Simulation summary

Compound; Method; Remark; log₁₀[k_∞(100 °C)/(cm³ molec⁻¹ s⁻¹)]; log₁₀[k_∞(200 °C)/(cm³ molec⁻¹ s⁻¹)]; log₁₀[k_∞(300 °C)/(cm³ molec⁻¹ s⁻¹)]; log₁₀[k_∞(400 °C)/(cm³ molec⁻¹ s⁻¹)]
protonolysis reaction Pt(CH3)(NH2)(CO)2(g) + NH3(g) → Pt(NH2)2(CO)2(g) + CH4(g); transition-state theory with Eckart tunneling on PW6B95-D3(BJ)//ωB97X-D3(BJ); the same calculation in ωB97M-V missed its lab check on rates; -42.5; -36.5; -32.5; -29.6